DFT results

At the DFT (r2SCAN) level, SrGaGe in P6_3/mmc shows an energy of formation of -0.6 eV per atom.

At the r²SCAN+rVV10 level, LiBaInBi2 in I-4m2 shows a volume of 32 Å³ per atom.

According to DFT (r2SCAN), Ir3Zn2Si in P-3m1 has a shear modulus of 105 GPa and a Young's modulus of 278 GPa.

At the DFT (r2SCAN) level, the (101) surface of Pb3GeO5 in P21 shows a surface energy of 0.3 J/m².

According to DFT (r2SCAN), the (121) HoCd4 surface in Imma has a work function of 3.8 eV.

According to DFT (r2SCAN), the (110) MnAl3 surface in P-1 has a work function of 4.2 eV.

According to r²SCAN+rVV10, the (20-1) Sb2AsS2 surface in C2/m has an ionization potential of 4.5 eV.

According to hybrid DFT (HSE06), BaMgFe4O7 in Cc has an energy of formation of -2.0 eV per atom.